First-principles data

Compound  Space group  System  Functional  Remark  Result
Th₂NAsO  No. 1  -  MACE-MPA-0+D3(BJ) (machine-learned potential)  -  bulk modulus 124 GPa
Cs2TeO2F4  I4/mmm  at 1 GPa  B3PW91  -  theoretical smallest direct gap 5.625 eV
Hf₂IrGa₃  No. 166  -  hybrid DFT (HSE06)  doubtful: it includes the strain energy of another functional's geometry  formation energy -0.65 eV/atom
FeMnPt₄Ni₄  No. 99  -  r2SCAN+rVV10  not the ground state  density of states within about 0.2 eV of the Fermi level 0.769 states/eV per atom; spin polarisation near the Fermi level -55.78 %; largest spin moment on one atom 4.065 μB